Calculated properties

r²SCAN predicts that Lu2AlSn3O6 (C2/m) has a cell volume per atom of 15.0 A^3/atom.

HSE06 gives TaRu2Al (I-4m2) a cell volume per atom of 14.5 A^3/atom.